crystal & symmetry & case & method & remark & result \\
\hline
MnP-type PdSi & - & (111) top surface, current along [1-10], single crystal with fully diffuse surfaces & r²SCAN + a Boltzmann size-effect model & not checked against measurements; its bulk resistivity comes from a calculation that missed its lab check & electrical resistivity at T = 295 K for a square cross-section interconnect line with 5 nm width 35.9 micro-ohm cm; electrical resistivity at T = 295 K for a square cross-section interconnect line with 10 nm width 24.2 micro-ohm cm; electrical resistivity at T = 295 K for a square cross-section interconnect line with 20 nm width 18.5 micro-ohm cm \\
ScRuSi & Pnma, #62 & averaged over orientations, single crystal with fully diffuse surfaces & PBEsol + a Boltzmann size-effect model & not checked against measurements; its bulk resistivity comes from a calculation that missed its lab check & electrical resistivity at T = 295 K for a square cross-section interconnect line with 5 nm width 106 micro-ohm cm; electrical resistivity at T = 295 K for a square cross-section interconnect line with 10 nm width 89.7 micro-ohm cm; electrical resistivity at T = 295 K for a square cross-section interconnect line with 20 nm width 82.3 micro-ohm cm; electrical resistivity at T = 295 K for a square cross-section interconnect line with 50 nm width 78.0 micro-ohm cm \\
rock-salt TaC & Fm-3m & (001) top surface, current in that plane and perpendicular to [110], single crystal with fully diffuse surfaces & r²SCAN + a Boltzmann size-effect model & not checked against measurements; its bulk resistivity comes from a calculation that missed its lab check; the phonons aren't converged & electrical resistivity at T = 295 K for a square cross-section interconnect line with 5 nm width 34.6 micro-ohm cm; electrical resistivity at T = 295 K for a square cross-section interconnect line with 10 nm width 27.3 micro-ohm cm; electrical resistivity at T = 295 K for a square cross-section interconnect line with 20 nm width 23.9 micro-ohm cm \\
NbRh & Pmma, #51 & (010) top surface, current along [001], single crystal with fully diffuse surfaces & PBEsol + a Boltzmann size-effect model & not checked against measurements; its bulk resistivity comes from a calculation that missed its lab check; the lattice has imaginary phonons at 295 K in one or more functionals & electrical resistivity at T = 295 K for a square cross-section interconnect line with 5 nm width 36.3 micro-ohm cm; electrical resistivity at T = 295 K for a square cross-section interconnect line with 10 nm width 30.6 micro-ohm cm; electrical resistivity at T = 295 K for a square cross-section interconnect line with 20 nm width 28.0 micro-ohm cm \\
CrB-type HfAl & Cmcm & (010) top surface, current along [100], single crystal with fully diffuse surfaces & r²SCAN + a Boltzmann size-effect model & not checked against measurements; its bulk resistivity comes from a calculation that missed its lab check & electrical resistivity at T = 295 K for a square cross-section interconnect line with 5 nm width 22.1 micro-ohm cm; electrical resistivity at T = 295 K for a square cross-section interconnect line with 10 nm width 18.0 micro-ohm cm; electrical resistivity at T = 295 K for a square cross-section interconnect line with 20 nm width 16.0 micro-ohm cm \\
delta-Pd2Al3 & P-3m1 & (0001) top surface, current in that plane and perpendicular to [11-20], single crystal with fully diffuse surfaces & r²SCAN + a Boltzmann size-effect model & not checked against measurements; its bulk resistivity comes from a calculation that missed its lab check & electrical resistivity at T = 295 K for a square cross-section interconnect line with 5 nm width 28.7 micro-ohm cm; electrical resistivity at T = 295 K for a square cross-section interconnect line with 10 nm width 17.2 micro-ohm cm; electrical resistivity at T = 295 K for a square cross-section interconnect line with 20 nm width 11.3 micro-ohm cm \\
beta1-Cu3Al & Fm-3m, #225 & (111) top surface, current in that plane and perpendicular to [10-1], single crystal with fully diffuse surfaces & r²SCAN + a Boltzmann size-effect model & not checked against measurements; its bulk resistivity comes from a calculation that missed its lab check; the phonons aren't converged; the lattice has imaginary phonons at 295 K in one or more functionals & electrical resistivity at T = 295 K for a square cross-section interconnect line with 5 nm width 17.8 micro-ohm cm; electrical resistivity at T = 295 K for a square cross-section interconnect line with 10 nm width 11.0 micro-ohm cm; electrical resistivity at T = 295 K for a square cross-section interconnect line with 20 nm width 7.57 micro-ohm cm \\
Cu3Au-type HfIr3 & - & (001) top surface, current in that plane and perpendicular to [100], single crystal with fully diffuse surfaces & r²SCAN + a Boltzmann size-effect model & not checked against measurements; its bulk resistivity comes from a calculation that missed its lab check & electrical resistivity at T = 295 K for a square cross-section interconnect line with 5 nm width 28.8 micro-ohm cm; electrical resistivity at T = 295 K for a square cross-section interconnect line with 10 nm width 19.7 micro-ohm cm; electrical resistivity at T = 295 K for a square cross-section interconnect line with 20 nm width 15.0 micro-ohm cm \\
HfCo2Si2 & I4/mmm, #139 & (101) top surface, current along [010], single crystal with fully diffuse surfaces & r²SCAN + a Boltzmann size-effect model & not checked against measurements; its bulk resistivity comes from a calculation that missed its lab check & electrical resistivity at T = 295 K for a square cross-section interconnect line with 5 nm width 54.7 micro-ohm cm; electrical resistivity at T = 295 K for a square cross-section interconnect line with 10 nm width 36.8 micro-ohm cm; electrical resistivity at T = 295 K for a square cross-section interconnect line with 20 nm width 27.2 micro-ohm cm \\
NbPd2 & Immm & (011) top surface, current along [100], single crystal with fully diffuse surfaces & r²SCAN + a Boltzmann size-effect model & not checked against measurements; its bulk resistivity comes from a calculation that missed its lab check & electrical resistivity at T = 295 K for a square cross-section interconnect line with 5 nm width 18.7 micro-ohm cm; electrical resistivity at T = 295 K for a square cross-section interconnect line with 10 nm width 14.1 micro-ohm cm; electrical resistivity at T = 295 K for a square cross-section interconnect line with 20 nm width 11.8 micro-ohm cm \\
CuAuSn & I4/mmm & (100) top surface, current in that plane and perpendicular to [010], single crystal with fully diffuse surfaces & r²SCAN + a Boltzmann size-effect model & not checked against measurements; its bulk resistivity comes from a calculation that missed its lab check & electrical resistivity at T = 295 K for a square cross-section interconnect line with 5 nm width 35.7 micro-ohm cm; electrical resistivity at T = 295 K for a square cross-section interconnect line with 10 nm width 26.2 micro-ohm cm; electrical resistivity at T = 295 K for a square cross-section interconnect line with 20 nm width 21.1 micro-ohm cm \\
WAlB MAB phase & - & (110) top surface, current along [001], single crystal with fully diffuse surfaces & r²SCAN + a Boltzmann size-effect model & not checked against measurements; its bulk resistivity comes from a calculation that missed its lab check & electrical resistivity at T = 295 K for a square cross-section interconnect line with 5 nm width 65.7 micro-ohm cm; electrical resistivity at T = 295 K for a square cross-section interconnect line with 10 nm width 44.1 micro-ohm cm; electrical resistivity at T = 295 K for a square cross-section interconnect line with 20 nm width 32.5 micro-ohm cm \\